Computed values

## PdLi$_2$Te in P6$_3$/mmc
PBE results
net spin moment: 0.00 μ_B/atom

## MgS2 in Pa-3
HSEsol results
net spin moment: 0.00 μ_B/atom

## potassium hexabromostannate in R$\bar{3}$
r2SCAN+rVV10 results
net spin moment: 0.00 μ_B/atom

## cerium niobate in C2/c
r2SCAN results
remark: the magnetic order is undecided
net spin moment: 0.17 μ_B/atom

## magnesium manganite in Imma
PBE results
net spin moment: 0.29 μ_B/atom
measured: MgMn2O4 (phase not stated): saturation moment per atom 0.029 μB (4.2 K, approximate)

## silver tantalate in F$\bar{4}$3m
r2SCAN results
net spin moment: 0.00 μ_B/atom

## Ni$_8$As in I4/mmm
PBE results
net spin moment: 0.30 μ_B/atom

## BeNi$_4$As in P$\bar{6}$
r2SCAN results
net spin moment: 0.00 μ_B/atom

## Al$_2$GaTeBr$_5$ in Pm
HSEsol results
net spin moment: 0.00 μ_B/atom

## Rh$_2$NpSi$_2$ in I4/mmm
PBE results
net spin moment: 0.00 μ_B/atom

## Fe$_2$KP$_2$ in I4/mmm
r2SCAN+rVV10 results
net spin moment: 0.00 μ_B/atom

## BaNaSeF in P4/nmm
r2SCAN results
net spin moment: 0.00 μ_B/atom

## Mn2RhGa in Pmmn
r2SCAN results
net spin moment: 0.00 μ_B/atom

## RuNi$_4$Zr in F$\bar{4}$3m
PBEsol results
net spin moment: 0.33 μ_B/atom

## BCFeMnO6 in P2/c
r2SCAN+U results
net spin moment: 0.00 μ_B/atom

## dicalcium ferrite in C2/c
r2SCAN+U results
net spin moment: 0.00 μ_B/atom

## SbAsP2Se6 in P1
r2SCAN+rVV10 results
net spin moment: 0.00 μ_B/atom

## Cs2HgMnCl6 in R-3m
r2SCAN results
net spin moment: 0.00 μ_B/atom

## Ca(OH)$_2$·H$_2$O in C2/m
r2SCAN+rVV10 results
net spin moment: 0.00 μ_B/atom

## TcUK$_2$O$_6$ in R$\bar{3}$m
r2SCAN results
net spin moment: 0.00 μ_B/atom

## AlCsGeSi$_4$ in P4$_2$/mmc
r2SCAN results
net spin moment: 0.00 μ_B/atom

## TaBr$_2$F$_2$ in Pc
r2SCAN+rVV10 results
net spin moment: 0.20 μ_B/atom

## CrLi$_4$O$_2$F$_3$ in P2$_1$/m
r2SCAN+rVV10 results
net spin moment: 0.00 μ_B/atom

## MnVSi$_4$ in Cmmm
r2SCAN results
net spin moment: 0.00 μ_B/atom

## Fe$_2$Ni$_2$Li$_5$O$_{10}$ in C2
r2SCAN+U results
remark: the magnetic order is undecided
net spin moment: 0.47 μ_B/atom

## YKP$_2$O$_6$ in P$\bar{3}$1c
r2SCAN results
net spin moment: 0.00 μ_B/atom

## TaHf$_3$B$_4$ in Pmm2
r2SCAN results
net spin moment: 0.00 μ_B/atom

## VFeCu$_2$O$_4$ in P2/m
r2SCAN+U results
net spin moment: 0.38 μ_B/atom

## PtNiSc$_2$P$_2$ in Pmc2$_1$
r2SCAN results
net spin moment: 0.00 μ_B/atom

## CoLaSi$_3$ in I4mm
r2SCAN results
net spin moment: 0.00 μ_B/atom

## WCsF$_6$ in R$\bar{3}$
HSE06+D3 results
net spin moment: 0.00 μ_B/atom

## Al$_2$CaSi$_2$ in P$\bar{3}$m1
r2SCAN results
net spin moment: 0.00 μ_B/atom